Calculated properties

Task: estimate the PBEsol on HSE06 geometries result for a nearest-neighbor N_O–V_O pair in rock salt MgO (charge +2, spin 1/2, about C2 symmetry, nucleus: Mg with 5 O at 2.03 to 2.11 Å and 1 N at 2.19 Å, 2.19 Å from the atom with the most spin, mean of 2 alike) (remark: the isotropic part lacks core polarization).
Answer: ²⁵Mg Fermi contact term a_iso -2.49 MHz and ²⁵Mg axial hyperfine parameter b (A∥ = a + 2b) -1.55 MHz

Task: estimate the DD-PBE0 on HSE06 geometries result for a nearest-neighbor B_C–Mg_Si pair in 4H-SiC (4H polytype, charge -2, spin 1/2, on the quasi-cubic site of C and the quasi-cubic site of Si, about C3v symmetry, nucleus: Mg with 3 C at 2.07 Å and 1 B at 2.21 Å, part of the defect, 2.21 Å from the atom with the most spin) (remark: the isotropic part lacks core polarization).
Answer: ²⁵Mg Fermi contact term a_iso -13.9 MHz and ²⁵Mg axial hyperfine parameter b (A∥ = a + 2b) -4.57 MHz